With r2SCAN, we obtain for S on C's site in 4H-SiC (P63mc) (4H polytype, hexagonal (h) C site, neutral) a d(S–Si) for the 3 closest Si atoms of 2.16 Å, a stretching force constant between sulfur and each of its 3 nearest silicon atoms of 9.2 eV/Å², a S–Si distance (4th nearest Si atom) of 2.48 Å and a S–Si stretching force constant for the 4th nearest Si atom of 0.9 eV/Å².